With LDA, we obtain for tetragonal Ga$_4$PAsSb$_2$ (I$\bar{4}$) an electron effective mass m* of 0.04 m_e.
With PBE, we obtain for tetragonal Ruddlesden-Popper Sr$_3$Hf$_2$O$_7$ (I4/mmm) an electron effective mass m* of 0.51 m_e.
With r2SCAN, we obtain for rhombohedral GeTe an electron effective mass m* of 0.20 m_e.
With PBE, we obtain for rhombohedral ordered Cd$_{0.8}$Hg$_{0.2}$Te (R3m) (remark: doubtful: the gap is so narrow that the bands may be inverted) an electron effective mass m* of 0.03 m_e.
With WC, we obtain for orthorhombic TiSiO$_4$ (Cmmm) an electron effective mass m* of 0.82 m_e.
With r2SCAN, we obtain for tetragonal Ba$_2$ScNbO$_6$ (P4/mmm) (remark: doubtful) an electron effective mass m* of 0.47 m_e.
With rev-vdW-DF2, we obtain for hexagonal SiC (P$\bar{6}$m2) an electron effective mass m* of 0.38 m_e. Experiment gives SiC (phase not stated) an electron mass of 0.6 m_e.
With AM05, we obtain for CsGeCl3 (Pm-3m) (on the lattice of CsGeBr3) an electron effective mass m* of 0.24 m_e.
Calculations on monoclinic ordered WS$_{1.25}$Se$_{0.75}$ (Pm) (+2% biaxial strain in the (001) plane) with LDA yield an electron effective mass m* of 0.43 m_e.
With AM05, we obtain for a nanosheet of LiSbBr$_4$ an electron effective mass m* of 0.42 m_e.
With GLLB-SC, we obtain for orthorhombic Ga$_2$AlAs$_3$ (Imm2) an electron effective mass m* of 0.08 m_e.
Calculations on orthorhombic Sr$_2$ZrHfO$_6$ (Amm2) with LDA yield an electron effective mass m* of 0.65 m_e.
Calculations on rhombohedral LaBi$_2$AlO$_6$ (R3) with PBEsol yield an electron effective mass m* of 0.83 m_e.
With r2SCAN, we obtain for monoclinic Na$_2$CoSnO$_4$ (C2/m) (-2% biaxial strain in the (001) plane) (remark: doubtful) an electron effective mass m* of 0.76 m_e.
Calculations on trigonal In$_2$AlP$_2$As (P3m1) with revTPSS yield an electron effective mass m* of 0.08 m_e.
With GLLB-SC, we obtain for a sheet of SbNbC2 an electron effective mass m* of 0.27 m_e.